First-principles data

When RbInTe$_{2}$ in I4/mcm, #140 is calculated with r²SCAN+rVV10, the density ρ is 5.24 g cm⁻³, the ΔE vs. competing phases is -81 meV/atom and the cohesive energy (E$_{coh}$) is 3.00 eV/atom.
When MgZn$_{2}$As$_{2}$ in P$\bar{3}$m1, #164 (temperature: 300) is calculated with Boltzmann equation in r²SCAN, the orientationally averaged κ$_{lat}$ at 300 K from r2SCAN is 2.47 W/mK, the lowest directional κ$_{L}$ at 300 K (r2SCAN, phonon BTE) is 1.79 W/mK, the ratio of largest to smallest principal lattice thermal conductivity at 300 K from the phonon Boltzmann equation at the r²SCAN level is 1.57, the r2SCAN BTE mode-averaged phonon linewidth normalized by frequency at 300 K is 5.74 % and the wave-like tunneling fraction of the lattice thermal conductivity at 300 K from the Boltzmann transport equation with r2SCAN is 11.34 %.
We ran HSE06 on AgMg$_{2}$GaS$_{4}$ in I$\bar{4}$2m, #121 and found that its calculated min. direct gap is 3.37 eV.
We ran r2SCAN on the (01$\bar{1}$5) surface of Mn$_{3}$Ge$_{2}$ in R$\bar{3}$m, #166 and found that its specific surface energy is 1.40 J/m^2.
We ran the Boltzmann equation for a metal (r²SCAN, scaled by Ziman's formula, with PBEsol's spin-orbit correction) on Hf$_{2}$NbTe$_{2}$ in I4/mmm, #139 and found that its ρ$_{ph}$(77 K) from Ziman's formula (r2SCAN, with any SOC correction) is 7.27 μΩ cm.
When Cd3Ti2O7 in Cmc21 (start: r²SCAN) is calculated with GW (G₀W₀@r²SCAN), the calculated band gap is 3.63 eV.
When the (130) surface of Sc$_{3}$AuO in Imma, #74 is calculated with r2SCAN, the specific surface energy is 1.69 J/m^2.
When double perovskite NaLaMgWO$_{6}$ in C2/m, #12 is calculated with HSE06, the formation enthalpy is -2.72 eV/atom.
When Sc$_{3}$SbTe$_{2}$ in Immm, #71 is calculated with r²SCAN+rVV10, the magnetic moment is 0.00 μB per atom.
When La$_{2}$Zn$_{5}$Ga$_{3}$ in Ibam, #72 is calculated with anisotropic Eliashberg theory in r²SCAN, the anisotropic Eliashberg T$_{c}$ (r2SCAN) is 0.0 K.
When ZrTaN in P4/nmm, #129 is calculated with r²SCAN, from the optical spectrum, the Drude plasma frequency is 5.26 eV.
When Ti$_{8}$C$_{4}$N$_{3}$ in C2/m, #12 is calculated with r2SCAN, the bulk modulus B$_{0}$ is 250 GPa.
We ran r²SCAN+rVV10 on CaTi$_{3}$O$_{7}$ in Pnma, #62 and found that its density ρ is 3.55 g cm⁻³, its ΔE vs. competing phases is 109 meV/atom and its cohesive energy (E$_{coh}$) is 6.69 eV/atom.
When the (21$\bar{3}$1) surface of CaGe$_{3}$Se$_{4}$ in R3m, #160 is calculated with r2SCAN, the specific surface energy is 0.29 J/m^2.
We ran r²SCAN+U on SrV$_{2}$(PO$_{4}$)$_{2}$F$_{2}$ in P1, #1 (remark: without scattering by spins) and found that its BTE-calculated LTC along the a axis at 300 K using r2SCAN+U is 3.40 W/mK, its κ$_{lat}$,b (300 K, BTE, r²SCAN+U) is 2.75 W/mK, its r²SCAN+U Boltzmann transport lattice thermal conductivity κ$_{lat}$ along [001] at 300 K is 2.80 W/mK, its lattice thermal conductivity along the most conductive direction at 300 K (BTE, r2SCAN+U) is 3.45 W/mK and its average κ$_{L}$ at 300 K without isotope scattering (r2SCAN+U, phonon BTE) is 2.92 W/mK.
When Y4Zr3O12 in P-1 is calculated with HSE06, the lattice thermal conductivity along the most conductive direction at 300 K from the Boltzmann transport equation with HSE06 is 7.16 W/mK.